Li₂Cu₂ZrSe₄ [C2/m, no. 12] | DFT (r2SCAN) | bulk modulus 47 GPa